{"formula": "stannite-type CuZn2InSe4", "case": "valence-band holes", "xc": "HSE06 + spin-orbit coupling", "Seebeck coefficient at 600 K (doping 1e+18 per cm³) [μV/K]": 619, "Seebeck coefficient at 600 K (doping 1e+19 per cm³) [μV/K]": 422, "Seebeck coefficient at 600 K (doping 1e+20 per cm³) [μV/K]": 238, "Seebeck coefficient at 600 K (doping 1e+21 per cm³) [μV/K]": 105}
{"formula": "Ba2V4Te3O18", "sg": "C2/c", "case": "on the r2SCAN structure", "xc": "G0W0 from PBE", "calculated least direct gap [eV]": 4.70}
{"formula": "Hf2ZrMn", "sg": "Cmcm", "xc": "r2SCAN + spin-orbit coupling", "orbital moments (spins along c, Hf) [μB]": -0.010, "orbital moments (spins along c, Zr) [μB]": -0.015, "orbital moments (spins along a, Hf) [μB]": -0.008, "orbital moments (spins along a, Zr) [μB]": -0.020}
{"formula": "La2AuGa10", "sg": "I4/mmm", "case": "gold-197 Mössbauer spectra", "xc": "r2SCAN", "quadrupole splitting (Au) [mm/s]": 0.46, "field gradient Vzz (Au) [×10²¹ V/m²]": 4.38, "field gradient's asymmetry (Au)": 0.00}
{"formula": "Pnma GeS(001) on Fd-3m MgIn2S4(100)", "xc": "r2SCAN+rVV10 with HSE06 band edges", "remark": "this method missed its lab check", "valence offset (film less substrate) [eV]": 1.30, "conduction offset (film less substrate) [eV]": 0.26}
{"formula": "La3Mo2O10", "sg": "P1", "xc": "GW (G0W0 from r2SCAN)", "calculated least direct gap [eV]": 1.12, "calculated band gap with spin-orbit coupling [eV]": 1.04, "distance between the two spins' valence tops [eV]": 2.97, "distance between the two spins' conduction bottoms [eV]": 0.06, "quasiparticle weight at valence top": 0.59, "quasiparticle weight at conduction bottom": 0.66}
{"formula": "Mn3Co4Sb", "sg": "I4/mmm", "xc": "r2SCAN + spin-orbit coupling", "magnetic anisotropy constant [MJ/m³]": 0.094, "magnetic anisotropy energy [meV per magnetic atom]": 0.0083, "magnetic anisotropy field [T]": 0.14, "magnetic hardness parameter": 0.21, "bound on the energy product [kJ/m³]": 171}
{"formula": "inverse spinel Zn2SnO4", "sg": "Imma", "case": "native zinc interstitial, under the most favorable growth conditions for the defect", "xc": "r2SCAN with HSE06 band edges", "remark": "further charges may be stable", "formation energy with Fermi level in mid gap [eV]": -0.23}
{"formula": "Zr2NiOsBi2", "sg": "I-42d", "case": "osmium-189 Mössbauer spectra", "xc": "r2SCAN", "isomer shift against a source of ¹⁸⁹Ir (Os) [mm/s]": 0.01, "quadrupole coupling (Os) [mm/s]": 0.68, "field gradient Vzz (Os) [×10²¹ V/m²]": 0.95, "field gradient's asymmetry (Os)": 0.00}
{"formula": "ZrIr4Sn6", "sg": "I-42m", "case": "iridium-193 Mössbauer spectra", "xc": "r2SCAN", "quadrupole splitting (Ir) [mm/s]": -0.86, "field gradient Vzz (Ir) [×10²¹ V/m²]": -5.49, "field gradient's asymmetry (Ir)": 0.25}
{"formula": "C12H16CaK2N12O16", "sg": "C2/m", "case": "silicon incorporated on the nitrogen sublattice, 8j site at (0.1, 0.27, 0.59)", "xc": "r2SCAN+rVV10 with HSE06 band edges", "remark": "further charges may be stable", "transition level above valence band (+3/+1) [eV]": 1.74, "transition level below conduction band (+3/+1) [eV]": 4.46}
{"formula": "VRh2Pt", "sg": "P4/mmm", "xc": "r2SCAN", "field gradient Vzz (Pt) [×10²¹ V/m²]": -4.64, "field gradient's asymmetry (Pt)": 0.00}
{"formula": "Fe4NiRh5", "sg": "P4/mmm", "xc": "r2SCAN + spin-orbit coupling", "magnetic anisotropy constant [MJ/m³]": 0.27, "magnetic anisotropy energy [meV per magnetic atom]": 0.044, "magnetic anisotropy field [T]": 0.39, "magnetic hardness parameter": 0.34, "bound on the energy product [kJ/m³]": 414}
{"formula": "PdAu2Sn6", "sg": "C2/m", "xc": "r2SCAN", "field gradient Vzz (Au) [×10²¹ V/m²]": 4.75, "field gradient's asymmetry (Au)": 0.08}
{"formula": "SrIrSiO6", "sg": "P312", "xc": "r2SCAN shifted to the HSE06 gap", "direct absorption at 589 nm [per μm]": 6.6}
{"formula": "TiFeCo2Ir2Ga2", "sg": "P-4m2", "xc": "r2SCAN", "field gradient Vzz (Ir) [×10²¹ V/m²]": -4.15, "field gradient's asymmetry (Ir)": 0.90, "quadrupole coupling size (Ir) [MHz]": 81.9, "highest NQR line (Ir) [MHz]": 46.1}
{"formula": "SrHg4F10", "sg": "I4/m", "xc": "r2SCAN", "quadrupole coupling size (Hg) [MHz]": 10.2, "highest NQR line (Hg) [MHz]": 5.59}
{"formula": "CsFe2PdCl8", "sg": "C2/m", "xc": "r2SCAN+U+rVV10 shifted to the HSE06 gap", "direct absorption at 589 nm [per μm]": 15}
{"formula": "Hf3Ti2Pt3", "sg": "P63/mcm", "xc": "r2SCAN", "field gradient Vzz (Pt) [×10²¹ V/m²]": 12.4, "field gradient's asymmetry (Pt)": 0.35}
{"formula": "La2Pt2Zn3", "sg": "C2/m", "xc": "r2SCAN", "field gradient Vzz (Pt) [×10²¹ V/m²]": 27.4, "field gradient's asymmetry (Pt)": 0.44}
{"formula": "κ-Al2O3", "case": "titanium incorporated on the aluminum sublattice, 4a site at x = 0.17, y = 0.03, z = 0, growth conditions giving the lowest defect formation energy", "xc": "r2SCAN with HSE06 band edges", "formation energy with Fermi level at valence band top (charge 0) [eV]": 0.73}
{"formula": "Ba3CrU2S9", "sg": "P-3m1", "xc": "HSE06", "calculated band gap [eV]": 1.01}
{"formula": "Cu3TaSe2S2", "sg": "Cmm2", "xc": "r2SCAN", "hole polaron mass [m_e]": 0.88}
{"formula": "ordered HgGe0.5Si0.5As2", "sg": "I-4", "xc": "HSE06 + spin-orbit coupling", "undoped Seebeck coefficient with scattering by density of states (300 K) [μV/K]": -178, "undoped Seebeck coefficient with scattering by density of states (600 K) [μV/K]": -87, "undoped Seebeck coefficient with scattering by density of states (900 K) [μV/K]": -60}